CaPbF$_{4}$ (space group No. 166), -2% (0001) biaxial strain
functional: HSE06@PBE
computed smallest valence-to-conduction band gap at the same k-point: 6.146 eV